Sn(NMe2)4 adsorbed on fluorinated wurtzite ZnO(10-10), with 11.9 F per nm², coverage 0.75 per nm², intact by r2SCAN+rVV10 (remark: the surface is metastable, as it has a lower form; a bond of the surface opens) => shortest adsorbate–surface Sn–F distance 2.27 Å, shortest adsorbate–surface N–Zn distance 1.96 Å, largest adsorption-induced change in Sn-N bond length 0.167 Å, largest adsorption-induced change in C-N bond length 0.035 Å, largest adsorption-induced change in C-H bond length -0.011 Å